Calculated properties

According to HSE06+D3, Sn4GeS5Se5 (Cm) has a computed energy gap of 1.5 eV.
At the PET-MAD-S 1.6 (machine-learned potential) level, WPd12 (Im-3) shows a V/N of 16 Å^3/atom.
At the r2SCAN+D3(BJ)-ATM level, the (100) face of yttrium silver sulfide YAgS2 (C2, monoclinic) (13.3 Å thick layer) shows a surface energy σ of 0.7 J m-2.
According to DD-RSH-CAM, a Ga substitutional on Zn (site 1 of 2) in magnesium beryllium zinc telluride MgBeZn2Te4 (P3m1, trigonal) (sublattice concentration 1/8) has a computed occupied-unoccupied gap of 0.000 eV.
At the PBEsol level, Co7Ge3Si (P3m1, trigonal) shows a density of electronic states g(E) within roughly 0.4 eV on either side of the Fermi level of 1.175 states/eV per atom, a spin polarisation near the Fermi level of -22.79 % and a highest spin magnetic moment among all atomic sites of 0.955 μ_B.
According to vdW-DF3-opt2, a Pt substitutional on Ru in ScRuAl5 intermetallic (P4/mmm, tetragonal) (sublattice concentration 1/4) has a density of electronic states g(E) within roughly 0.4 eV on either side of the Fermi level of 0.340 states/eV per atom.
At the PBEsol level, a (11-20) film of Hf3TiP4 (about 7 Å thick, with Sb for the outermost P) shows a mean nearest-neighbour (NN) spacing of 2.472 angstrom, a geometric thickness (center to center of the outermost atoms) of 6.876 angstrom and a nearest-neighbor distance between a substituted site and the rest of the film of 2.698 angstrom.
According to r2SCAN+rVV10, a P substitutional on As in As2Co2CuO8 (P-1, triclinic) (sublattice concentration 1/8) (remark: doubtful: it includes the strain energy of another functional's geometry) has an energy of substitution of -3.8 eV.
At the PBEsol level, the (010) face of Pd3Ag4 intermetallic (Immm, orthorhombic) (4.0 Å thick layer) shows a surface energy σ of 1.5 J m-2.
At the MACE-MPA-0 (machine-learned potential) level, a neutral K self-interstitial in KPSe5Ti (P-1, triclinic) (32-atom supercell, referenced to the pure elements) shows a formation energy of -1.6 eV.
At the HSE06 level, the cesium mercury indium selenide CsHg2InSe4 (I222, orthorhombic) shows a lattice constant a of 6.892 angstrom, a b lattice parameter of 8.685 angstrom, a c-axis lattice parameter of 9.620 angstrom, a D_calc of 5.564 g/cm3, a mean nearest-neighbour (NN) spacing of 2.649 angstrom and a minimum interatomic distance of 2.465 angstrom.
According to r2SCAN, a neutral Zr monovacancy in NOZr6 (R-3, rhombohedral) (32-atom supercell, referenced to the pure elements) has a formation energy of 3.5 eV.
At the PET-OMat-S (machine-learned potential) level, Hf4Zn2In5 (P2/m) shows a V/N of 21 Å^3/atom.
At the PBEsol level, Cu2Ga2S3Se2Zn (Cm, monoclinic) shows a computed energy gap of 0.2 eV.
At the HSE12s level, LiMn3Pt4Sn4 intermetallic (P-43m, cubic) shows a magnetic moment per atom of 1.1 Bohr magnetons per atom.
At the HSE06 level, a neutral Ni antisite on the Ti site in TiNiCu4Al2 intermetallic (Pmmm, orthorhombic) (calculated in a cell of 32 atoms) shows a density of electronic states g(E) within roughly 0.4 eV on either side of the Fermi level of 0.369 states/eV per atom.
At the r2SCAN+rVV10 level, the (110) face of RuPtNiAl3 intermetallic (P4mm, tetragonal) (6.4 Å thick layer) (remark: doubtful: it includes the strain energy of another functional's geometry) shows a surface energy σ of 2.0 J m-2.
At the WC level, a W substitutional on Ta in barium titanium tantalum oxide Ba2TiTaO6 (Fm-3m, cubic) (sublattice concentration 1/4) (remark: doubtful: it includes the strain energy of another functional's geometry) shows an energy of substitution of 2.7 eV.
At the r2SCAN level, a Cs substitutional on Rb (next to 4 Au and 2 Br) in rubidium gold bromide Rb3AuBr2 (I4/mmm, tetragonal) (sublattice concentration 1/15) shows a lattice constant a of 4.919 angstrom, a c-axis lattice parameter of 20.92 angstrom, an avg. dopant–NN distance (6 neighbors) of 3.561 angstrom and a relative change in volume per atom of 0.945 %.
According to r2SCAN, the (101) face of La5In3 intermetallic (I4/mcm, tetragonal) (5.5 Å thick layer) has a mean nearest-neighbour (NN) spacing of 3.215 angstrom, a vertical distance between the film's topmost and bottommost nuclei of 4.026 angstrom and a minimum interatomic distance of 3.031 angstrom.
According to HSE03, the (100) face of lutetium copper arsenide LuCuAs2 (P4/nmm, tetragonal) (3.8 Å thick layer) (remark: doubtful) has a computed direct gap Eg,dir of 0.620 eV.
According to r2SCAN+rVV10, S3SeW2 (Cm, monoclinic) has a computed energy gap of 1.1 eV.
According to HSE06, a Pd substitutional on Cu (site 2 of 2) in SrCu intermetallic (P63/mmc, hexagonal) (sublattice concentration 1/16) has a density of electronic states g(E) within roughly 0.4 eV on either side of the Fermi level of 0.474 states/eV per atom.
At the SCAN level, a neutral V vacancy in Mg3VO4 (Pm-3m) (32-atom cell) (remark: doubtful: the moment doesn't fit the electron count, so bands are partly filled on this k-mesh) shows a total magnetic moment per cell of 1.439 μ_B and a highest spin magnetic moment among all atomic sites of 2.406 μ_B.